Crystal & Symmetry & Case & Functional & Remark & Result \\
\hline
FeRuS$_{4}$ & P2/m & under biaxial strain of +0.5% in the (010) plane & GGA-PBEsol & - & calculated E$_{g}$^dir 0.986 eV \\
SiGe$_{5}$ & I-4m2 & at p = 1.5 GPa & GGA-PBEsol & - & atomic volume 22 Å³/atom \\
Na2Te & Fm-3m & - & DFT-LDA & - & isotropic shear modulus μ (Hill approximation) 12.17 GPa; VRH Young's modulus 31.05 GPa; elastic constant C$_{11}$ 37.71 GPa; elastic constant C$_{12}$ 15.72 GPa; elastic constant C$_{44}$ 13.03 GPa \\
ordered MoGe$_{0.5}$Si$_{1.5}$ & Aem2 & - & SCAN & - & calculated band gap 0.0 eV \\
Mg$_{3}$N$_{2}$O$_{8}$ & P2$_{1}$/c & +2% axial strain along [001] at fixed cross-section & PET-OMAD-S (machine-learned potential) & - & total energy per atom referenced to zero strain 1.765 meV atom⁻¹; uniaxial tensile stress (negative in compression) 2.647 GPa \\
ordered ZnS$_{0.8}$Te$_{0.2}$ & I-4m2 & under biaxial strain of +0.5% in the (001) plane & PET-OMAD-S (machine-learned potential) & - & total energy per atom referenced to zero strain 0.273 meV atom⁻¹; average of the two in-plane principal stresses (tension taken as positive) 0.418 GPa \\
Pb2SSe & - & sheet, +2% uniaxial strain in its plane, at right angles to a shortest lattice vector & DFT-LDA & doubtful & ionization potential 4.7 eV \\
MoSeTe & P-6m2 & - & rev-vdW-DF2 & - & unit-cell parameter a 3.423 Å; unit-cell edge length c 27.20 Å; mass per unit volume 7.279 g/cm³; average nearest-neighbor distance ⟨d$_{NN}$⟩ 2.627 Å; shortest Te nearest-neighbour distance 2.719 Å; longest Te bond length in the first coordination shell 2.728 Å \\
In2ScN3 & Cmc21 & - & GGA-PBEsol & - & atomic volume 15 Å³/atom \\
CoRuAl2 & P4/mmm & +3% uniaxial strain along [001] & GGA-PBEsol & - & lowest q = 0 optical phonon frequency ν$_{opt}$ (minus sign if imaginary) 178.5 cm^-1 \\
delafossite RhCuO$_{2}$ & - & under biaxial strain of +1.2% in the (0001) plane & GGA-PBE & - & total energy per atom referenced to zero strain 1.948 meV atom⁻¹; average of the two in-plane principal stresses (tension taken as positive) 2.378 GPa \\
Ta$_{2}$Li$_{16}$P$_{8}$O & R-3 & - & WC & doubtful: it includes the strain energy of another functional's geometry & enthalpy of formation -0.8 eV per atom \\